Simulation summary

compound, system, theory, remark, Gibbs energy barrier at 25 °C (largest rise from the reactants or any minimum reached first) [kJ/mol], "log10 of the Eyring rate per bond in s⁻¹ (25 °C, 1 mol/L of etchant)"
reaction in which HF2⁻ cleaves the B–O bond of the borosilicate glass model fragment B(OH)2-OSi(OH)3 in an aqueous medium, "plus 2 explicit H2O, etchant conc. 1 M, proceeding associatively", ωB97M-V/C-PCM//B3LYP-D4, this method missed its lab check, 54.2, 3.3